Simulation summary

| formula | case | functional | remark | result |
|---|---|---|---|---|
| an O vacancy near the interface of amorphous Al2O3 on amorphous InGaZn4O7 | 6.4 Å into the amorphous InGaZn4O7 from interface 1, total charge 0, reaction: the O vacancy + H2 → 2 H on its cations | HISS + transition-state theory with a kT/h prefactor | one path at one site in one model; not checked against measurements | base-10 logarithm of the zero-point-corrected forward rate in s⁻¹ at 125 °C 0.1; base-10 logarithm of the zero-point-corrected forward rate in s⁻¹ at 400 °C 5.6; log10(k_rev/s⁻¹) with zero-point energy correction at 125 °C -3.7; log10(k_rev/s⁻¹) with zero-point energy correction at 400 °C 3.3 |
| threefold-coordinated Si atom (C_3≡Si•) near the interface of SiO2 on polar 4H-SiC faces | 0.8 Å into the 4H-SiC from interface 1, the Si face, (0001), of 4H-SiC against SiO2, total charge 0, reaction: Si-H → H in one of that atom's back bonds | r2SCAN + transition-state theory with a kT/h prefactor | one path at one site in one model; the same calculation in HSE06 missed its lab check | base-10 logarithm of the zero-point-corrected forward rate in s⁻¹ at 125 °C -28.0; base-10 logarithm of the zero-point-corrected forward rate in s⁻¹ at 400 °C -11.0 |
| unsaturated Si bond with three Si back-bonds near the SiO2/Si0.75Ge0.25(001) interface, Si0.75Ge0.25 being strained to Si | 0.8 Å into the Si0.75Ge0.25 from interface 2, total charge 0, reaction: Si-H → bare Si + H in a nearby bond | RPBE + transition-state theory with a kT/h prefactor | one path at one site in one model; the same calculation in HSE06 missed its lab check | base-10 logarithm of the zero-point-corrected forward rate in s⁻¹ at 125 °C -13.9; base-10 logarithm of the zero-point-corrected forward rate in s⁻¹ at 400 °C -2.7 |
| SiO2 on Si(001) (model 2) | Si dangling bond (backed by three Si, a centre of the Pb family) near the interface, 1.2 Å into the Si from interface 2, total charge 0, reaction: Si-H + H′2 → Si-H′ + HH′ | r2SCAN+rVV10 + transition-state theory with a kT/h prefactor | one path at one site in one model; the reactants have a lower arrangement; the same calculation in HSE06 missed its lab check | base-10 logarithm of the zero-point-corrected forward rate in s⁻¹ at 125 °C -16.1; base-10 logarithm of the zero-point-corrected forward rate in s⁻¹ at 400 °C -4.0 |